uncovered (111) face of aluminum, Mo atom (in C6MoO5; bonded to 6 C) of reacted Mo(CO)6 (split into C6MoO5 (on Al) and O (on Al)), at a coverage of 0.91/nm² by r2SCAN ΔSCF on r2SCAN+rVV10 geometries (remark: its lab check passed, but had no case like this; its calibration, in a metal, may not carry over; other products may be lower; less sure for a transition metal in a compound) => core-level Mo 3d5/2 binding energy (from the Fermi level, calibrated to one measured line) 227.98 eV
Al(C2H5)3* on Al/Ni-terminated NiAl(110) bearing 0.6 pre-adsorbed N,N′-diisopropylacetamidinate (iPr-amd) ligands per nm², 1.64 nm² cell, iPr-amd: N,N'-diisopropylacetamidinate by rev-vdW-DF2 => shortest bond from adsorbate Al to surface Ni 2.61 Å, shortest bond from adsorbate Al to surface Al 2.73 Å, shortest bond from adsorbate C to surface Al 2.21 Å, longest Al-C bond length within the adsorbate 2.27 Å, longest C-C bond length within the adsorbate 1.54 Å
dissociative step H2* → 2 H* on the Ru(0001) slab precovered to 1.9 Me-amd nm⁻², 1.59 nm² cell, Me-amd: N,N'-dimethylacetamidinate by harmonic transition-state theory on optB88-vdW//rev-vdW-DF2 (remark: the same calculation in rev-vdW-DF2 missed its lab check on clean surfaces' barriers) => log10 of the forward rate constant in s⁻¹ (200 °C) 12.7, log10 of the forward rate constant in s⁻¹ (300 °C) 12.8, log10 of the forward rate constant in s⁻¹ (400 °C) 12.8, log10 of the backward rate constant in s⁻¹ (300 °C, per site at unit coverages) 7.3, log10 of the reaction probability per collision from the gas (300 °C, if the layer doesn't block it) 0.0
reaction ZrCl4* + AlCl3* → AlCl4* + ZrCl3* on Al-terminated D023-ZrAl3(110) by harmonic transition-state theory on optB88-vdW//rev-vdW-DF2 (remark: the same calculation in rev-vdW-DF2 missed its lab check on barriers; a much lower path may exist; further bonds break past the saddle) => log10 of the forward rate constant in s⁻¹ (200 °C, per site at unit coverages) -7.6, log10 of the forward rate constant in s⁻¹ (300 °C, per site at unit coverages) -4.1, log10 of the forward rate constant in s⁻¹ (400 °C, per site at unit coverages) -1.6, log10 of the backward rate constant in s⁻¹ (300 °C, per site at unit coverages) 3.6
Si(100)-(2×1) surface with all dimers doubly occupied by H (one per dimer atom), one impact of a neutral 25 eV Xe atom, 0° incidence, line of flight 1.92 Å from Si located 1.2 Å under the top and 0.14 Å from Si located 2.5 Å under the top, surface temperature 0 K by r2SCAN+rVV10 on r2SCAN geometries (remark: not checked against measurements; not converged with the k-mesh; one trajectory, not a mean) => lasting energy change (of the relaxed slab holding the Xe and whatever left it, at rest, over the untouched slab and the free projectile) 12.12 eV
CoSi2 (#225), one added atom of rhodium, having replaced one Co by kick-out, that Co pushed off its site by r2SCAN => Bader charge of Rh -1.69 e, magnetic moment of Rh 0 μB, relaxation volume 9.5 Å³, shortest Rh-Si distance 2.41 Å, shortest Rh-Co distance 2.62 Å
W (#223), I_{i}, in equilibrium with I2 at 1 bar, compound phases excluded by r2SCAN+rVV10 on rescaled r2SCAN geometries (remark: not checked against measurements; the small cell strains the interstitial, raising its energy) => log10 of the solubility in I atoms per host atom (100 °C) -166.6, log10 of the solubility in I atoms per host atom (400 °C) -94.5, log10 of the solubility in I atoms per host atom (800 °C) -61.0
2H-MoTe2 (#194), Ti_{i} by HSE06 (remark: a lower state may be missing; a charge may not be stable; this method missed its lab check) => highest stable charge 2 e, lowest stable charge -2 e
N at the Ir(111)/β-Si3N4(0001) coincidence interface, area per solute 1.60 nm², supercell with 25:3 surface cells, rotation angle 30°, in-plane strains in Si3N4 of 3.2% and 3.2% by r2SCAN (remark: not checked against measurements; an idealized interface, with no sites tried inside the Si3N4; may include a gain of the host's own; the fracture surfaces are metastable; includes a transfer of charge that parted faces wouldn't have) => free-surface segregation energy from an interstitial site in bulk Ir (negative if bound) (solute on the Si3N4 fracture surface) -1.71 eV
gallium zinc oxide (amorphous, 5 Ga per 1 Zn), O atom (neighbours Ga at 1.82 Å (which has 4 O), Zn at 1.95 Å (4 O), Ga at 2.01 Å (4 O); 2.88 Å from the defect) at an O vacancy (charge 0; the missing O was bonded to 3 Ga; nearest metals Ga at 1.5 Å, Ga at 1.5 Å, Ga at 2.0 Å, Ga at 3.2 Å and Zn at 3.3 Å) by LAK with a full core hole on r2SCAN geometries (remark: such values missed their lab check; a learned potential made the glass) => shift of the onset of the O K-edge absorption (relative to the same atom without the defect) -1.06 eV, shift of the centroid of the O K-edge absorption (relative to the same atom without the defect) -0.21 eV
amorphous mixed oxide of indium, gallium and zinc in the atomic proportions 3:1:1, H atom (of a hydroxyl; nearest O at 0.983 and 1.90 Å; its O has In at 2.13 Å (which has 5 O), In at 2.16 Å (5 O)) at interstitial H (charge -1; as a hydroxyl; nearest metals In at 2.4 Å, In at 2.7 Å, In at 2.7 Å, In at 3.0 Å and Ga at 3.2 Å) by LAK on r2SCAN geometries (remark: such values missed their lab check, which had only other elements; a learned potential made the glass; the structure isn't a minimum in HSE06; it may ionize in a larger cell; metals trap two of the electrons, and in HSE06 such forms are almost never as stable as charge +1) => quadrupole coupling C_Q of ²H 0.242 MHz, field-gradient asymmetry η 0.06
S substituting for Si at the coincidence interface of tetragonal MoSi2(110) with Ta-terminated WC-type TaN(0001), substituting on the most compressed Si site, one solute atom per 0.71 nm², matched at 4:9 surface cells, rotated by 0.1°, TaN strained by 2.8% and 2.5% by r2SCAN (remark: not checked against measurements; an idealized interface, with no sites tried inside the TaN) => segregation energy from a substitutional site in bulk MoSi2 (negative if bound) -0.04 eV